Calculated properties

With HSE06-D3(BJ)//r2SCAN+rVV10, we obtain for the reaction C-H* + RuO4 → C-(RuO4·H)* at a full inhibitor layer of butyltrihydroxysilane (bound by Si(nBu)(OH)3 → SiC4H11O3* + H*; 2.8 per nm²), less one molecule per cell, on methylated amorphous SiO2 (a model of SiOCH), with 2.8 Si-CH3 and 1.4 OH per nm² (1.45 nm² cell) (remark: not checked against measurements; its electronic state is in doubt; one patch of a glass that a learned potential made; the slab may have a lower form) a transition-state energy relative to the separated reactants of 0.49 eV, a ΔE‡ (from the adsorbed state) of 1.31 eV and a ΔETS, inhibited minus uninhibited surface, each at its best site of -0.11 eV.